{"compound": "hexagonal BiPO4", "space_group": "P3121", "system": "Si substituting for P, 1 in 6", "method": "r2SCAN", "total spin moment per cell [Bohr magnetons]": 1, "highest spin moment of any atom [Bohr magnetons]": 0.116}
{"compound": "Zr₃Al₂(100) surface", "space_group": "P4₂/mnm", "system": "d_slab = 15.2 Å", "method": "PET-OMat-S (machine-learned potential)", "surface energy γ [J m-2]": 1.8}
{"compound": "orthorhombic beryllium silicon nitride", "system": "Pd_Be, site fraction 1/8", "method": "r2SCAN", "substitution energy E_sub [eV]": 6.9}
{"compound": "Ag12InAl3", "space_group": "P4/mmm", "system": "neutral N interstitial, 32-atom cell, from the pure elements", "method": "PBEsol", "energy of formation [eV]": 1.2}
{"compound": "MgCd2ZnO4", "space_group": "P3m1", "system": "neutral Cd vacancy (site 3 of 4), 48-atom cell", "method": "r2SCAN+D3(BJ)", "remark": "doubtful: the moment doesn't fit the electron count, so bands are partly filled on this k-mesh", "calculated maximum gap around the Fermi energy [eV]": 0.672, "calculated E_LUMO − E_HOMO [eV]": 0.000}
{"compound": "ordered Al₀.₆Ga₀.₄P", "space_group": "Imm2", "method": "MACE-MPA-0 (machine-learned potential)", "incompressibility [GPa]": 89}
{"compound": "TiCu₄", "space_group": "I4/m", "method": "PBEsol", "mean density of states in a window of roughly ±0.4 eV centred on EF [states/eV per atom]": 0.555}
{"compound": "Ti₂InN MAX phase", "system": "Ru_Ti, site fraction 1/16", "method": "r2SCAN", "mean density of states in a window of roughly ±0.4 eV centred on EF [states/eV per atom]": 0.514}